First-principles data

When the reaction Al* + 3 F* + H(Me2amd)(g) → Al vacancy + AlF2(Me2amd)(g) + HF(g) (Me2amd = N,N'-dimethylacetamidinate) at a top Al atom (originally bonded to 3 F and 3 O) on fluorinated α-Al2O3(0001), with 10.2 F per nm² (in a rebuilt form of the surface, 1.37 nm² cell) is calculated with r²SCAN+rVV10 (remark: this method missed its lab check on which materials etch; the starting site has a lower form; the surface has many rebuilt forms, and lower ones may exist), the overall reaction energy, normalized per atom removed is 4.31 eV.
We ran transition-state theory on rev-vdW-DF2//r²SCAN+rVV10 on the reaction [C2H3O2]* + HfCl4 → Cl* + [C2H3O2]HfCl3 at a full inhibitor layer of acetic acid (bound by AcOH + OH* → C2H3O2* + H2O; 3.4 per nm²), less one molecule per cell, on amorphous WO$_{3}$ slab with a surface OH density of 4.1 per nm², modeling the native oxide on tungsten (supercell area 1.46 nm², p$_{gas}$ = 10 Pa) (remark: not checked against measurements; a structure isn't fully relaxed; from a constrained structure, not a true saddle; in the adsorbed product the ligand only bridges to the surface; one patch of a glass that a learned potential made; with estimated vibrations) and found that its log₁₀ of the net reaction rate per surface site (s⁻¹) at 150 °C, side reactions ignored is -3.1, its log₁₀ of the net reaction rate per surface site (s⁻¹) at 250 °C, side reactions ignored is -2.1 and its log₁₀ of the net reaction rate per surface site (s⁻¹) at 350 °C, side reactions ignored is -1.7.